DFT results

Formula, Symmetry, System, Method, Remark, Result, observed
Ir3InB, R-3m, "thallium dopant on an indium site, 1/7 substitution", HSE06, -, density of states within about 0.4 eV of the Fermi level 0.316 states/eV per atom, -
TiCuGa, P-62m, -, r²SCAN+SOC, -, density of states within about 0.4 eV of the Fermi level 0.551 states/eV per atom, -
In2AlPSb2, Cm, "magnesium dopant on an aluminum site (next to 2 P and 2 Sb), 1/6 substitution", r2SCAN, -, lattice constant a 14.50 Å; lattice constant b 4.348 Å; lattice constant c 12.49 Å; mean distance from the doped site to its 4 nearest neighbours 2.695 Å; change in volume per atom 0.675 %, -
Sr3Au4Al2, C2/m, "Cu substituting for Au (3-fold site), 1 in 12", HSE06, -, density of states within about 0.4 eV of the Fermi level 0.443 states/eV per atom, -
Pt6AuSn, P4/mmm, "neutral antisite gold on the tin sublattice, periodic cell with 32 atoms", r2SCAN, -, mean outward shift of the defect site's first shell of neighbours 0.013 Å; largest shift of a host atom 0.024 Å, -
Cr2Al3, P4132, "(110) slab, 9.1 Å slab", HSE06, doubtful: it includes the strain energy of another functional's geometry, surface energy 2.25 J/m2, -
Cd2HgZn3S6, P3m1, "antimony dopant on a sulfur site (next to 1 Hg and 3 Zn), 1/18 substitution", RS-DDH, -, calculated gap between filled and empty levels 0.000 eV, -
TlBr, Cmcm, -, LDA, -, calculated band gap 1.80 eV, "TlBr (phase not stated): band gap = 2.66 eV (single crystal, 4.2 K, indirect)"
RbBr2Cl, Cm, "(010) slab, 12.8 Å slab", r2SCAN, -, electron affinity 4.28 eV, -
CaF2-type platinum dialuminide, -, "cadmium dopant on an aluminum site, 1/16 substitution", PET-OMAD-S (machine-learned potential), -, substitution energy 1.32 eV, -
Ni9AgAu2C3, P-3m1, -, SevenNet-0 (machine-learned potential), -, formation energy 0.06 eV/atom, -
SrLaAgSe3, P21/m, "(001) surface, 9.7 Å film", r2SCAN, -, electron affinity 3.35 eV, -
YAuSi, P63/mmc, "Ga substituting for Si, 1 in 8", r2SCAN, -, density of states within about 0.4 eV of the Fermi level 0.405 states/eV per atom, -
Gd2Au2Sn, P4/mbm, "(100) slab, 3.9 Å slab", PBEsol, -, magnetic moment 2.87 μB/atom, -
Cd4HgS2Te2Se, Cm, -, r2SCAN, -, formation energy -0.57 eV/atom, -
MnGa2S3Te, P1, "neutral sulfur vacancy (site 2 of 3), periodic cell with 35 atoms", r2SCAN, -, mean outward shift of the defect site's first shell of neighbours -0.150 Å; largest shift of a host atom 0.610 Å, -
Ni6Zn2C, Fm-3m, -, r²SCAN+rVV10, -, volume 10.4 Å³/atom, -
Ba3MnSb2O6, P-3m1, "(10-10) surface, 15.0 Å film", PBEsol, -, density of states within about 0.2 eV of the Fermi level 0.173 states/eV per atom; spin polarisation near the Fermi level 23.60 %, -
BaLa2RuO6, R-3, -, HSE06, doubtful, calculated widest gap near the Fermi level 2.131 eV, -
TiS, P63/mmc, -, OFR2, -, density of states within about 0.4 eV of the Fermi level 0.626 states/eV per atom, -
Pb2SnSeTe2, P3m1, "(11-20) slab, 11.1 Å slab", optB86b-vdW, -, electron affinity 4.12 eV, -
PdGeS3, Cmc21, -, HSE12, -, calculated band gap 2.06 eV, -
ZrNi4Ga, F-43m, -, SCAN, -, density of states within about 0.4 eV of the Fermi level 0.786 states/eV per atom, -
Nb3B2, P4/mbm, "lead dopant on a niobium site (12-fold site), doped with 16.7% lead", LDA, -, density of states within about 0.4 eV of the Fermi level 0.482 states/eV per atom, -
Ga5AlN5As, P3, "neutral gallium vacancy (site 3 of 3), periodic cell with 36 atoms", LDA, "doubtful: the moment doesn't fit the electron count, so bands are partly filled on this k-mesh", net spin moment of the cell 2.779 μB; largest spin moment on one atom 0.329 μB, -
Ta2WMoS8, P3m1, -, optB86b-vdW, -, density of states within about 0.4 eV of the Fermi level 0.330 states/eV per atom, -
TiMo6, Fmmm, -, r²SCAN+SOC, -, density of states within about 0.2 eV of the Fermi level 0.669 states/eV per atom, -
Au5Ga2Pb2, C2/m, -, PBEsol, -, transverse speed of sound in a polycrystal 1.167 km/s; elastic Debye temperature 143.2 K, -
Cu8Al, -, "(100) film, about 8 Å thick ({110} on the underlying cubic axes)", HSEsol, doubtful, density of states within about 0.2 eV of the Fermi level 0.229 states/eV per atom, -
Mg2PdSn2, -, "film, in (101) orientation,, ca. 9 Å thick, in the ordered crystal's own setting, outermost Mg sites occupied by Cd", HSE06, -, density of states within about 0.2 eV of the Fermi level 0.174 states/eV per atom, -
Na3NbSe4, I-43m, "(001) slab, 7.4 Å slab", HSE06, -, calculated band gap 2.55 eV, -
YGaAl6N8, P-42m, "barium dopant on an yttrium site, 1/4 substitution", HSE06, doubtful: it includes the strain energy of another functional's geometry, substitution energy 6.38 eV, -